Calculated properties

## anatase TiO2 with 2 Al for Ti and 1 O vacancy in 8 formula units, lowest arrangement found, (001) film at 0% biaxial strain, space group P-1, the ideal anatase cell's axes a ≤ b
DFT (LDA) results
remark: the same calculation in r2SCAN+rVV10 missed its lab check; the anatase cell is partly reconstructed; its symmetry isn't settled; r2SCAN+rVV10 missed a lab check of how strain shifts anatase's soft mode
soft-mode frequency along the a axis: 17 cm-1
soft-mode frequency along the b axis: 127 cm-1
frequency of the c-polarised soft phonon: 91 cm-1
soft-mode fraction of the ionic dielectric tensor component ε_ion,aa: 0.11
relative contribution of the soft mode to the lattice dielectric constant along b: 0.12
relative weight of the soft mode in the phonon part of the permittivity (E ∥ c): 0.12

## coherent rutile TiO2/GeO2 multilayer with periodic (001) stacking, 3 and 3 cation planes in turn, stress-free, space group Amm2, the ideal rutile cell's axes a ≤ b
r²SCAN+rVV10 results
remark: this method missed its lab check; the cell is polar, so this may be a frozen ferroelectric's response; undoped rutile TiO2 comes out much too soft
soft-mode frequency along the a axis: 119 cm-1
soft-mode frequency along the b axis: 119 cm-1
frequency of the c-polarised soft phonon: 387 cm-1
soft-mode fraction of the ionic dielectric tensor component ε_ion,aa: 0.20
relative contribution of the soft mode to the lattice dielectric constant along b: 0.20
relative weight of the soft mode in the phonon part of the permittivity (E ∥ c): 0.84

## perovskite SrTiO3 with 1 Hf for Ti in 4 formula units, (001) film at -3% biaxial strain, space group P4, pseudocubic axes a ≤ b
DFT-PBEsol results
remark: the same calculation in r2SCAN+rVV10 missed its lab check; for one orientation of the dopants; the cell is polar, so this may be a frozen ferroelectric's response; r2SCAN+rVV10 missed a lab check of how strain shifts anatase's soft mode; omits the quantum motion that keeps real SrTiO3 non-polar
soft-mode frequency along the a axis: 131 cm-1
soft-mode frequency along the b axis: 131 cm-1
frequency of the c-polarised soft phonon: 128 cm-1
soft-mode fraction of the ionic dielectric tensor component ε_ion,aa: 0.24
relative contribution of the soft mode to the lattice dielectric constant along b: 0.24
relative weight of the soft mode in the phonon part of the permittivity (E ∥ c): 0.11

## rutile TiO2 with 1 B for Ti and 1 Ta for Ti in 8 formula units, lowest arrangement found, stress-free, space group P1, the ideal rutile cell's axes a ≤ b
DFT (LDA) results
remark: the same calculation in r2SCAN+rVV10 missed its lab check; the cell is polar, so this may be a frozen ferroelectric's response; undoped rutile TiO2 comes out much too soft
soft-mode frequency along the a axis: 52 cm-1
soft-mode frequency along the b axis: 52 cm-1
frequency of the c-polarised soft phonon: 251 cm-1
soft-mode fraction of the ionic dielectric tensor component ε_ion,aa: 0.26
relative contribution of the soft mode to the lattice dielectric constant along b: 0.14
relative weight of the soft mode in the phonon part of the permittivity (E ∥ c): 0.43